Computed values

Calculations on the (001) surface of Ti2ZnBi [P4/mmm] with DFT (r2SCAN) yield a WF of 4.48 eV.

Calculations on a (010)-oriented surface of Sc₄Rb₅O₈ [Cmmm, no. 65] with r2SCAN+rVV10 yield a WF of 2.42 eV.

With DFT (r2SCAN), we obtain for a (110)-oriented surface of TiHfSb [I4/mmm, no. 139] a WF of 3.23 eV.

With DFT (r2SCAN), we obtain for a (221)-oriented surface of IrNb₃ [P4/mmm, no. 123] a WF of 4.33 eV.